Computed values

formula & space group & functional & result \\
\hline
NbOCl$_3$ & P-42$_1$m, No. 113 & r2SCAN+rVV10 & gap slope with pressure -65.5 meV/GPa; calculated gap slope with log volume 0.98 eV; calculated least direct gap slope with log volume 1.01 eV; hydrostatic bulk modulus 15.0 GPa \\
C$_{12}$H$_{16}$CoN$_6$O$_2$S$_2$ & P-1, No. 2 & r2SCAN+rVV10 & gap slope with pressure 19.6 meV/GPa; calculated gap slope with log volume -0.26 eV; calculated least direct gap slope with log volume -0.12 eV; log moment slope with log volume -0.05; hydrostatic bulk modulus 13.3 GPa \\